Simulation summary

compound & symmetry & system & theory & remark & highest-frequency Γ mode without LO–TO splitting [cm-1] \\
\hline
tetragonal LiYS$_{2}$ & I4$_{1}$/amd, no. 141 & +1.6% biaxial strain in the (001) plane, other dimensions held & PBEsol & without LO-TO splitting & 266 \\